DFT results

AgScSe₂ (P3̄m1, No. 164), Nd atom occupying an Ag lattice site by r2SCAN with HSE06 band edges (remark: further charges may be stable; 4f levels left out) => charge-state transition level (2+/1+) referenced to the VBM 1.46 eV, charge-state transition level (2+/1+) under the CBM 0.06 eV
orthorhombic Ag$_3$BaSr(0 1 0) surface (Cmcm), Sr termination above Ag by r2SCAN => surface relaxation Δz of the outer Sr atoms (relative to the slab center, outward positive) 0.00 Å